{"formula": "FeNi2", "sg": "Cmcm, #63", "xc": "r2SCAN", "Fe 3d orbital occupancy per atom": 6.6, "iron 3d band centre (filled states only, Fermi level at zero) [eV]": -3.47, "Ni 3d orbital occupancy per atom": 8.8, "nickel 3d band centre (filled states only, Fermi level at zero) [eV]": -2.45}